Simulation summary

SiMe3(NHSiMe3) adsorbed on amorphous SiO2 with 4.1 F per nm², molecular adsorption, coverage 0.69 nm⁻² / r²SCAN+rVV10 (remark: one small patch, and a learned potential made the glass; the surface is metastable, as it has a lower form) / distortion energy of the surface on adsorption 0.03 eV / adsorbate preparation energy 0.04 eV / adsorbate-surface interaction energy relative to the deformed fragments -0.79 eV / nonlocal dispersion contribution to the adsorption energy -0.64 eV
SiH3Cl adsorbed on bare Si(100), with buckled dimers (p(2×2)), coverage 0.85 per nm², intact / r²SCAN+rVV10 (remark: at best metastable, as a reacted form is lower in r2SCAN+rVV10) / distortion energy of the surface on adsorption 0.06 eV / adsorbate preparation energy 0.04 eV / adsorbate-surface interaction energy relative to the deformed fragments -0.58 eV / nonlocal dispersion contribution to the adsorption energy -0.22 eV / adsorption-induced change in zero-point energy 0.02 eV / top harmonic vibrational wavenumber of the adsorbate 2283 1/cm
pyridine adsorbed on bare β-Mo2N(001), coverage 0.69 per nm², intact / r²SCAN+rVV10 (remark: the surface is metastable, as it has a lower form) / distortion energy of the surface on adsorption 0.75 eV / adsorbate preparation energy 1.60 eV / adsorbate-surface interaction energy relative to the deformed fragments -5.40 eV / nonlocal dispersion contribution to the adsorption energy -0.63 eV
AlMe2(OiPr) adsorbed on β-Si3N4(0001) with 6.0 NH2 and 6.0 NH per nm², coverage 0.67 per nm², intact / r²SCAN+rVV10 / distortion energy of the surface on adsorption 0.48 eV / adsorbate preparation energy 0.68 eV / adsorbate-surface interaction energy relative to the deformed fragments -3.00 eV / nonlocal dispersion contribution to the adsorption energy -0.46 eV
H2O adsorbed on a bare RuO2(110) slab, molecular adsorption, coverage 0.85 nm⁻² / r²SCAN+rVV10 (remark: the slab's magnetism is unchecked; the slab's magnetism is probably much exaggerated) / distortion energy of the surface on adsorption 0.09 eV / adsorbate preparation energy 0.04 eV / adsorbate-surface interaction energy relative to the deformed fragments -1.55 eV / nonlocal dispersion contribution to the adsorption energy -0.16 eV / adsorption-induced change in zero-point energy 0.12 eV / top harmonic vibrational wavenumber of the adsorbate 3794 1/cm
CF4 adsorbed on the clean m-ZrO2(-111) surface, molecular adsorption, coverage 0.75 nm⁻² / r²SCAN+rVV10 / distortion energy of the surface on adsorption 0.01 eV / adsorbate preparation energy 0.01 eV / adsorbate-surface interaction energy relative to the deformed fragments -0.44 eV / nonlocal dispersion contribution to the adsorption energy -0.23 eV / adsorption-induced change in zero-point energy 0.02 eV / top harmonic vibrational wavenumber of the adsorbate 1278 1/cm
SiH4 on an a-HfO2 surface with an OH density of 6.7 nm⁻², molecular adsorption, coverage 0.84 nm⁻² / r²SCAN+rVV10 (remark: one small patch, and a learned potential made the glass) / distortion energy of the surface on adsorption 0.01 eV / adsorbate preparation energy 0.01 eV / adsorbate-surface interaction energy relative to the deformed fragments -0.42 eV / nonlocal dispersion contribution to the adsorption energy -0.23 eV / adsorption-induced change in zero-point energy 0.05 eV / top harmonic vibrational wavenumber of the adsorbate 2265 1/cm
O2 adsorbed on a bare MgO(100) slab, molecular adsorption, coverage 0.71 nm⁻² / r²SCAN+rVV10 / distortion energy of the surface on adsorption 0.00 eV / adsorbate preparation energy 0.00 eV / adsorbate-surface interaction energy relative to the deformed fragments -0.16 eV / nonlocal dispersion contribution to the adsorption energy -0.08 eV / adsorption-induced change in zero-point energy 0.01 eV / top harmonic vibrational wavenumber of the adsorbate 1606 1/cm
Hf(NMe2)4 adsorbed on bare C54-TiSi2(001), molecular adsorption, coverage 0.64 nm⁻² / r²SCAN+rVV10 (remark: the thin slab distorts; the surface is metastable, as it has a lower form) / distortion energy of the surface on adsorption 0.43 eV / adsorbate preparation energy 3.28 eV / adsorbate-surface interaction energy relative to the deformed fragments -7.17 eV / nonlocal dispersion contribution to the adsorption energy -1.07 eV
NH2 adsorbed on bare anatase TiO2(101), coverage 0.86 per nm², intact / r²SCAN+rVV10 / distortion energy of the surface on adsorption 0.17 eV / adsorbate preparation energy 0.04 eV / adsorbate-surface interaction energy relative to the deformed fragments -1.33 eV / nonlocal dispersion contribution to the adsorption energy -0.13 eV / adsorption-induced change in zero-point energy 0.11 eV / top harmonic vibrational wavenumber of the adsorbate 3533 1/cm
SO2 adsorbed on bare NiSi(010), in the setting Pnma, whose b is the shortest axis, coverage 0.89 per nm², intact / r²SCAN+rVV10 (remark: the thin slab distorts; the surface is metastable, as it has a lower form) / distortion energy of the surface on adsorption 0.42 eV / adsorbate preparation energy 1.87 eV / adsorbate-surface interaction energy relative to the deformed fragments -5.72 eV / nonlocal dispersion contribution to the adsorption energy -0.29 eV / adsorption-induced change in zero-point energy 0.04 eV / top harmonic vibrational wavenumber of the adsorbate 757 1/cm
H2S adsorbed on GaAs(100)-(2×2), ending in As-S pairs, molecular adsorption, coverage 0.78 nm⁻² / r²SCAN+rVV10 / distortion energy of the surface on adsorption 0.00 eV / adsorbate preparation energy 0.00 eV / adsorbate-surface interaction energy relative to the deformed fragments -0.38 eV / nonlocal dispersion contribution to the adsorption energy -0.15 eV / adsorption-induced change in zero-point energy 0.04 eV / top harmonic vibrational wavenumber of the adsorbate 2675 1/cm